Calculated properties

alpha-antimony(III) telluride, Re on the Sb site (ReSb); r2SCAN+rVV10 with HSE06 band edges (remark: an unsure finite-size correction; a lower state may be missing; a charge may not be stable; this method missed its lab check on levels); zero phonon line (hole capture at charge 0): 0.27 eV; relaxation energy (hole capture at charge 0): 0.06 eV; emission width at 300 K (hole capture at charge 0): 0.14 eV
Ga dangling bond backed by two As atoms and one O atom near the Al2O3 interface with the cation-terminated (001) face of In0.5Ga0.5As, 0.5 Å into the In0.5Ga0.5As from interface 2, the lower cation-terminated (001) face of In0.5Ga0.5As against Al2O3, total charge -1, reaction: Ga-H → bare Ga + H in a nearby bond; r2SCAN + transition-state theory with a kT/h prefactor (remark: one path at one site in one model; the bonds that change differ from those named; not checked against measurements); log10 of the zero-point-corrected forward rate per second (at 125 °C): -2.1; log10 of the zero-point-corrected forward rate per second (at 400 °C): 4.2; log10 of the zero-point-corrected reverse rate per second (at 125 °C): 8.7; log10 of the zero-point-corrected reverse rate per second (at 400 °C): 10.6
gas-phase reaction Ca(C5Me5)2 → Ca(C5Me5) + C5Me5; a collision-limit estimate on ωB97M-V//PBE0-D3(BJ) (remark: not checked against measurements); log10 of an upper bound on the high-pressure rate constant in s⁻¹ (200 °C): -20.4; log10 of an upper bound on the high-pressure rate constant in s⁻¹ (300 °C): -13.5; log10 of an upper bound on the high-pressure rate constant in s⁻¹ (400 °C): -8.6
amorphous In-Ga oxide (In:Ga = 1:2), O atom (bonded to 4 Ga; to 3 Ga without the defect; 2.31 Å from the defect) at interstitial H (charge -1; as H on metal; nearest metals Ga at 1.5 Å, Ga at 1.9 Å, Ga at 2.8 Å, In at 3.0 Å and Ga at 3.1 Å); HSE06 on r2SCAN geometries (remark: such values missed their lab check; a learned potential made the glass; usually not the lowest form at this charge); quadrupole coupling C_Q of ¹⁷O: 4.31 MHz
amorphous phase of In-Ga-Zn-O with 1:1:2 cation stoichiometry, metal with a share of the trapped electrons at an O vacancy holding one H (charge -1; with two electrons trapped on metals); HSE06 ΔSCF on r2SCAN geometries (remark: not checked against measurements; a learned potential made the glass; without the cell's charged background, about 0.2 eV higher per unit of positive charge; most sites may ionize in a larger cell; some sites include a lasting rearrangement of the glass; most sites are probably less stable than at charge +1); core-level Zn 2p binding-energy shift (relative to its element's mean in the defect-free film, mean over 14 sites where that is Zn): -0.06 eV; core-level Zn 2p binding-energy shift (relative to its element's mean in the defect-free film, lowest of 14 sites where that is Zn): -0.49 eV; core-level Zn 2p binding-energy shift (relative to its element's mean in the defect-free film, highest of 14 sites where that is Zn): 0.62 eV
low-cristobalite SiO2(101) (single-silanol coverage: 4.9 nm⁻²), band of the Hf-O stretch of OH bonded to Hf (mixed with the bend of OH bonded to Hf; the 2nd highest in wavenumber of 3 such; one mode per cell) at the reacting site before the step Hf-O-H* + AlMe3 → Hf-O-AlMe2* + CH4 (earlier: HfCl4 binds at O-H and loses Cl as HCl, then H2O replaces the grafted group's Cl with OH, releasing HCl (three times)), A_cell = 1.6 nm²; r2SCAN+rVV10 (remark: such values missed their lab check in r2SCAN+rVV10; less sure, as it couples to atoms that were held); harmonic wavenumber: 616 cm-1
decomposition of adsorbed Hf(NH3)F2 to adsorbed HfF2 and adsorbed NH3 on Hf/N-terminated HfN(100); rev-vdW-DF2 (remark: this method puts whole depositions too far uphill); reaction energy (each species adsorbed separately): 0.04 eV
bare (110)-oriented Mo, band of the C-H stretch of CH3 bonded to N (the higher in wavenumber of 2 such; 2 modes per cell) at the reacting site after the step SiMe3(NMe2) → SiMe3* + NMe2*, A_cell = 1.1 nm²; PBEsol (remark: the product may have lower forms); mean length of the stretching bonds: 1.112 Å